crystal & space group & functional & result \\
\hline
ZnRhNi6 & Fmmm & r2SCAN meta-GGA & imaginary part of the dielectric constant due to interband transitions at 0.5 eV 110; imaginary part of the dielectric constant due to interband transitions at 0.75 eV 82; imaginary part of the dielectric constant due to interband transitions at 1 eV 57; imaginary part of the dielectric constant due to interband transitions at 1.25 eV 43; imaginary part of the dielectric constant due to interband transitions at 1.5 eV 30; imaginary part of the dielectric constant due to interband transitions at 2 eV 21 \\
Zn8AgCu4 & I4/mmm & r2SCAN meta-GGA & imaginary part of the dielectric constant due to interband transitions at 0.5 eV 81; imaginary part of the dielectric constant due to interband transitions at 0.75 eV 65; imaginary part of the dielectric constant due to interband transitions at 1 eV 47; imaginary part of the dielectric constant due to interband transitions at 1.25 eV 61; imaginary part of the dielectric constant due to interband transitions at 1.5 eV 47; imaginary part of the dielectric constant due to interband transitions at 2 eV 28 \\
Sc5PdCu4 & P4/mmm & r2SCAN meta-GGA & imaginary part of the dielectric constant due to interband transitions at 0.5 eV 64; imaginary part of the dielectric constant due to interband transitions at 0.75 eV 31; imaginary part of the dielectric constant due to interband transitions at 1 eV 16; imaginary part of the dielectric constant due to interband transitions at 1.25 eV 8.1; imaginary part of the dielectric constant due to interband transitions at 1.5 eV 6.4; imaginary part of the dielectric constant due to interband transitions at 2 eV 6.2 \\
AlWVTi & F-43m & r2SCAN meta-GGA & imaginary part of the dielectric constant due to interband transitions at 3 eV 20; imaginary part of the dielectric constant due to interband transitions at 5 eV 11 \\